{"formula": "adsorbed CH3CH(CH3)OH on Ru(0001) bearing 1.3 preadsorbed 1,5-cyclooctadiene (cod) molecules per nm²", "case": "1.59 nm² cell, cod: 1,5-cyclooctadiene", "xc": "rev-vdW-DF2", "smallest bond length between O of the adsorbate and Ru of the surface [Å]": 2.34, "longest C–C bond in the adsorbed species [Å]": 1.52, "C–O bond length in the adsorbate [Å]": 1.46}